Calculated properties

Rh2IrTe6 (C2/m, #12) | r2SCAN, for its lowest face | surface energy: 0.51 J/m² | work function: 5.10 eV
(010)-oriented InV2O5 surface (Cmcm, #63) | r2SCAN | surface energy: 1.1 J/m2